DFT results

BiSbSe2Te, nanosheet, +2% biaxial strain in its plane | DFT (LDA) | calculated direct band gap: 1.047 eV